DFT results

1. a-ZnSnO3, reaction Zn-O + HF → Zn-F + H-O of one molecule with one Zn-O bond, typical 1.93 Å Zn–O bond, attacked Zn bonded to 4 O, leaving O to 3 Zn and 1 Sn at angles 110°, 119°, 126° to the bond, in the product: r2SCAN+rVV10 (remark: a learned potential made the glass; other bonds change too; the molecule falls apart with no barrier; the attacked bond doesn't fully break) Zn–O distance (attacked atom to leaving atom) 2.08 Å, Zn–F_mol distance at the attacked Zn 2.02 Å, distance between the F of the molecule and the transferred H 3.41 Å, distance d(O–H) between the leaving and transferred atoms 0.98 Å